Compound & Space group & System & Theory & Remark & Surface energy γ [J/m²] \\
\hline
BePt(210) surface & P2$_{1}$3 & - & r2SCAN meta-GGA & - & 1.96 \\
In$_{2}$TeS$_{4}$(110) surface & I4/m & - & r²SCAN+rVV10 & - & 0.39 \\
hafnium(III) nitride (HfN) & P6$_{3}$/mmc & (10$\bar{1}$0) surface & r2SCAN meta-GGA & - & 2.15 \\
MnLi$_{2}$N$_{2}$(110) surface & Ibam & - & r2SCAN meta-GGA & - & 0.83 \\
OsSb$_{2}$O$_{6}$(121) surface & P$\bar{1}$ & - & r2SCAN meta-GGA & may be polar & 0.83 \\
GeV$_{2}$S$_{4}$(100) surface & Fd$\bar{3}$m & - & r2SCAN meta-GGA & - & 0.55 \\
GaFe$_{4}$V$_{3}$(321) surface & Im$\bar{3}$m & - & r2SCAN meta-GGA & - & 2.27 \\
Fe$_{7}$Mo$_{2}$Ti$_{4}$(10$\bar{1}$4) surface & R$\bar{3}$m & - & r2SCAN meta-GGA & - & 2.61 \\